Compound  Space group  System  Theory  Remark  Result
Al(CH3)2 adsorbed on Al/Ir-terminated IrAl(110) precovered with 9.8 F per nm²  -  1.02 nm² cell  optB88-vdW//rev-vdW-DF2  the same calculation in rev-vdW-DF2 missed its lab check on clean surfaces; the surface itself rearranges; an adsorbed state may be short-lived; the layer has a lower arrangement that the search missed; the search may have missed a lower arrangement of the layer; may include a further rebuilding of the surface  formation energy w.r.t. Al(s) + CH4(g) + H2(g) -1.77 eV
amorphous Ga-Zn oxide (Ga:Zn = 1:1)  -  O atom (of a hydroxyl; neighbours Ga at 1.85 Å (which has 4 O), Zn at 1.97 Å (4 O); H at 0.984 Å; 0.98 Å from the defect) at interstitial H (charge +1; as a hydroxyl; nearest metals Ga at 2.4 Å, Zn at 2.5 Å, Ga at 2.6 Å, Zn at 3.1 Å and Zn at 3.1 Å)  HSE06 on r2SCAN geometries  such values missed their lab check; a learned potential made the glass; includes a lasting rearrangement of the glass; the sign means little, as η is near 1  C_Q (e²qQ/h) of ¹⁷O -6.29 MHz; EFG asymmetry parameter η 0.95
hydroxylated hexagonal La2O3(0001) surface with 10.0 OH/nm²  -  band of the symmetric Hf-O stretch of O bonded to Hf and three La (mixed with the La-O stretch of O bonded to Hf and three La; one mode per cell) at the reacting site after the step O-H* + O-HfCl3* → (O)2HfCl2* + HCl (earlier: HfCl4 binds at O-H and loses Cl as HCl), 1.2 nm² supercell  rev-vdW-DF2  one of several forms of this termination; the product may have lower forms  average bond length for the stretching mode 2.013 Å
4H-SiC  -  vacancy–N defect pair (Va_C–N_C), C h site and C k site, spin polarization 0 μB at q=+3, 1 μB at q=+2, metastable atomic arrangement at q=+2  DD-r2SCAN  the pair isn't bound at some charges; from an extrapolated curve; such barriers missed their lab check, and real ones can be far lower  classical electron trapping barrier from configuration-coordinate potential energy curves, defect charge +3 before capture 1.65 eV
amorphous SiO2 with 4.1 OH per nm²  -  band of the O-H stretch of OH bonded to Si (one mode per cell) at the reacting site after the step O-H* + O-HfI3* → (O)2HfI2* + HI (earlier: HfI4 binds at O-H and loses I as HI), 1.5 nm² cell  rev-vdW-DF2  not checked against measurements; one small patch, and a learned potential made the glass; the product may have lower forms  infrared band strength per cell for out-of-plane polarisation 13 km/mol
amorphous In-Ga oxide (In:Ga = 2:1)  -  In atom (bonded to 5 O; 3.76 Å from the defect) at interstitial H (charge -1; as H on metal; nearest metals In at 1.8 Å, Ga at 2.5 Å, Ga at 2.8 Å, Ga at 2.9 Å and Ga at 3.0 Å)  LAK on r2SCAN geometries  such values missed their lab check, which had only other elements; a learned potential made the glass; usually not the lowest form at this charge; includes a lasting rearrangement of the glass  ¹¹⁵In NMR quadrupolar coupling parameter C_Q 185 MHz
wurtzite AlN  P6_3mc, hexagonal  substitutional Hf on the Al site (Hf_Al), charge -1, spin 1, about Cs symmetry, nucleus: Al with 4 N at 1.87 to 1.91 Å, 3.35 Å from the atom with the most spin  HSE06  the ground state is unsure; the isotropic part lacks core polarization  ²⁷Al Fermi contact coupling A_iso 17.9 MHz; ²⁷Al dipolar hyperfine coupling b (A∥ = a_iso + 2b) 0.92 MHz
elementary step CH3C(O)2CHC(CH3)O* + * → CH3C(CH)O* + CH3C(O)O* on Pt(111)  -  -  rev-vdW-DF2  this method missed its lab check  forward activation barrier from the adsorbed reactant 0.14 eV
zinc-blende InP  F-43m  Fe on In's site, charge -1, spin 2, about D2d symmetry, nucleus: P with 4 In at 2.56 to 2.57 Å, 6.42 Å from the atom with the most spin, mean of 8 alike  PBEsol on HSE06 geometries  a mean over unlike nuclei or directions; another electronic state than HSE06's; the isotropic part lacks core polarization; in a test radical the isotropic part was over 25% off the all-electron value  A_iso(³¹P) 6.43 MHz; ³¹P anisotropic hyperfine coupling constant b (A∥ = a + 2b) 1.00 MHz
aluminum arsenide AlAs  F-43m, cubic  interstitial Cu at the As core of the 30° Shockley partial, Burgers vector 1/6⟨112⟩, line along ⟨110⟩, glide plane (111), core structure: glide set, with its core atoms paired along the line, one defect per 16.1 Å of line  HSE06 on r2SCAN geometries  the same calculation in r2SCAN missed its lab check in Si; includes the potential of a charged line, which depends on the cell  defect–dislocation interaction energy at EF = Eg/2 above the VBM, attraction counted as positive, charge -1 at the core and +1 in bulk 1.03 eV; binding energy to the dislocation in charge state +1 (positive = attractive) -0.10 eV; binding energy to the dislocation in charge state -1 (positive = attractive) 3.23 eV
bare β-Si3N4 (0001) surface  -  C atom (bonded to 2 H, N and C; C-N 1.52 Å, C-C 1.52 Å; one of 3 alike) of intact adsorbed SiH2(NEt2)2, at a coverage of 0.67/nm²  r2SCAN ΔSCF on r2SCAN+rVV10 geometries  its lab check passed, but had no case like this; the surface is metastable, as it has a lower form; partly dissociated, with a bond stretched by over 18%; at best metastable, as a reacted form is lower  BE(C 1s) relative to E_vac of the surface prior to adsorption (single-line experimental calibration) 291.48 eV
Cu  Fm-3m  cleavage through a sheet of Ag on Cu sites in the (111) plane, 9.04 Ag per nm² or 1 per 2 primitive cells of the plane, neutral cell, cut between atomic planes 2.06 Å apart  r2SCAN+rVV10 on r2SCAN geometries  not checked against measurements  Griffith work of fracture after relaxation (both fracture surfaces together) 3.03 J m⁻²
surface step H2O* + Cl* → HCl* + OH* on the Ni/Si-terminated (010) surface of NiSi, indexed with axes b < a < c  -  -  RPBE//rev-vdW-DF2  the top lies below the separated reactants or products  activation energy Ea (reference: reactants adsorbed separately) 0.40 eV
Ta  P4_2/mnm, tetragonal  Li interstitial (Li_i)  PBEsol on r2SCAN geometries  not checked against measurements  E_sol(Li) vs. bulk Li 3.02 eV
reaction ZrCpCl2* + AlH3Cl* → ZrHCpCl2* + AlH2Cl* on Al-terminated D023-ZrAl3(110)  -  -  rev-vdW-DF2  -  length of the breaking Al-H bond in the transition state 2.28 Å; forming Zr-H bond distance at the TS 3.08 Å; imaginary frequency of the transition state (magnitude, rigid slab) 304 cm⁻¹; net adsorbate charge at the transition state from Bader analysis -2.21 e; change in forward activation energy on including zero-point energy -0.04 eV
clean MgO(100) slab  -  surface Mg atom (bonded to 5 O, and to F of the adsorbate; 0.3 Å above the adsorbate-free surface's top heavy atom) beside reacted XeF2 (split into Xe (with no bond to the surface) and 2 × F (on Mg)), at a coverage of 0.71/nm²  r2SCAN ΔSCF on r2SCAN+rVV10 geometries  its lab check passed, but had no case like this; other products may be lower  ΔBE(Mg 2p3/2) vs. the substrate peak 0.75 eV; initial-state contribution to the Mg 2p3/2 core-level shift relative to the substrate peak 0.40 eV; Mg 2p3/2 core-level shift from the substrate line (final-state part only) 0.35 eV
monoclinic ZrO2  P21/c  C on O's site next to Ge on Zr's site, charge +1, spin 1/2, on the O site with 4 Zr at a mean 2.21 Å, about C1 symmetry, nucleus: O with 3 Zr at 2.09 to 2.18 Å, 2.73 Å from the atom with the most spin  r2SCAN on HSE06 geometries  this charge is never the stable one; in a test radical the isotropic part was over 25% off the all-electron value  isotropic ¹⁷O HFCC -11.1 MHz; A_dip(¹⁷O) (A∥ = A_iso + 2A_dip) -3.22 MHz
overall deposition reaction HfF4(g) + 5 SiHCl3(g) → HfSi(s) + 4 SiCl3F(g) + H2(g) + 3 HCl(g)  -  -  r2SCAN+rVV10//rev-vdW-DF2  this method missed its lab check, putting depositions too far uphill  reaction energy (electronic) 1.89 eV; reaction Gibbs energy at 200 °C with all gaseous species at partial pressures of 1 bar 0.93 eV; reaction Gibbs energy at 300 °C with all gaseous species at partial pressures of 1 bar 0.74 eV; reaction Gibbs energy at 400 °C with all gaseous species at partial pressures of 1 bar 0.55 eV
polar o-phase (Pca21) Hf0.5Zr0.5O2 (111) layer between two grounded Ir (111) contacts  -  6 cation planes thick, ordered alloy, fcc Ir strained to fit the film, abrupt single-domain model, polarization counted from cubic fluorite, with 1/2 O added and 1/2 H added for each outermost cation at its top interface, polarized away from the top interface  PBEsol on r2SCAN+rVV10 geometries  not checked against measurements; includes any change in the interface's reconstruction  interface hydroxylation energy vs. O2 and H2 at 0 K, without corrections -2.28 eV per OH added
otherwise H-covered Si(110)  -  band of the Si-H stretch of SiH bonded to three Si (2 modes per cell) beside the reacting site before the step BH3(g) → BH2* + H* (at two bonded surface atoms (bare Si and bare Si)), 1.3 nm² cell  r2SCAN+rVV10  not checked against measurements  infrared band strength per cell for out-of-plane polarisation 20 km/mol
sapphire (Al2O3)  -  F–Ca defect pair (F_O–Ca_Al), charge +1, spin 1/2, about C1 symmetry, nucleus: Ca with 5 O at 2.07 to 2.30 Å and 1 F at 2.10 Å, part of the defect, 4.06 Å from the atom with the most spin  r2SCAN on HSE06 geometries  the isotropic part lacks core polarization  isotropic ⁴³Ca hyperfine coupling a -10.2 MHz; anisotropic ⁴³Ca hyperfine constant b (A∥ = a + 2b) -3.87 MHz
(001)-oriented monoclinic HfO2 after surface hydroxylation (7.6 × 10¹⁴ OH/cm² in bridging sites)  -  C atom (in C8H24N4Ta; bonded to 3 H and N; one of 8 alike) of the adsorbed product of the step O-H* + Ta(NMe2)5 → O-Ta(NMe2)4* + HNMe2, at a coverage of 0.95/nm²  PBEsol ΔSCF on r2SCAN+rVV10 geometries  its lab check passed, but had no case like this; the product may have lower forms  BE(C 1s) relative to E_vac of the surface prior to adsorption (single-line experimental calibration) 290.45 eV
substitutional aluminum (Al_Ga) near the interface in an amorphous HfO2-on-InGa3Zn2O8 stack, both layers amorphous  -  within a-InGa3Zn2O8, 0.6 Å beyond interface 2, first shell of 4 O  HISS  one site in one model; shallow levels aren't counted  stable charge state across the a-InGa3Zn2O8 band gap 0.00 e
gaseous Pt(N(CH3)2)(CH3)(CO)2  -  -  ωB97X-D3(BJ)  -  μ 1.31 D